Simulation summary

r²SCAN run on RuNb4Ta4 (#139) finished: volume = 17 Å³/atom
r²SCAN run on HfNbZr2Ti4As4 (Amm2) finished: volume = 17 Å³/atom
r²SCAN run on InBa2 (#62) finished: volume = 44 Å³/atom
LDA run on PtNp (#63) finished: volume = 21 Å³/atom
PET-OMat-S (machine-learned potential) run on AuPtBaAsSb (#129) finished: volume = 24 Å³/atom
GFN1-xTB (tight binding) run on PbSnSi6C4Ge4 (#38) finished: volume = 17 Å³/atom
GGA-PBEsol run on TiKS2 (#166) finished: volume = 20 Å³/atom
MACE-MPA-0 (machine-learned potential) run on Ba2HgAs2 (Cmc21) finished: volume = 34 Å³/atom